DFT-PBEsol gives antimony-site lead in EuCuSb [P6₃/mmc, #194] (substitution level 1/8) a DOS spin polarization near EF of 95.03 %, a total magnetic moment per cell of 55.19 Bohr magnetons and a largest single-site spin moment (m_max) of 6.805 Bohr magnetons. MS1 gives Cs₂Li₂ThSe₄ [C2/m, #12] a calculated largest gap near EF of 2.444 eV and a calculated energy separation between the highest filled and lowest empty states of 2.444 eV. DFT-HSE06 gives neutral germanium on the silver site in AgCuHgGeTe₄ [I4̄, #82] (periodic cell with 32 atoms) a calculated energy separation between the highest filled and lowest empty states of 0.000 eV. DFT-HSE06 predicts that the (100) surface plane of WRh₃ [I4/mmm, #139] (5.7 Å thin film) has an electronic DOS in a window of about ±0.2 eV centered on the Fermi energy of 0.678 states/eV per atom. DFT-PBEsol predicts that a neutral vacancy on the tin sublattice (site 3 of 3) in Au₄Ga₃Sn₃ [P3m1, #156] (40-site supercell, all Δμ = 0 relative to the elemental phases) (remark: doubtful) has a ΔEf of 1.06 eV. r²SCAN+rVV10 gives the (100) surface of AgCd2AlO4 [I-42m] (10.1 Å film) a surface energy of 1.48 J/m². DFT-PBEsol gives a neutral vacancy on the germanium sublattice (4-fold site) in Sr₂Cu₄InGe₃ [P4̄m2, #115] (periodic cell with 30 atoms) an electronic DOS in a window of about ±0.4 eV centered on the Fermi energy of 0.464 states/eV per atom. DFT-PBEsol gives tantalum-site cobalt in alpha-Ta₂C [P3̄m1, #164] (substitution level 1/18) (remark: doubtful) a substitution energy E_sub of 2.40 eV.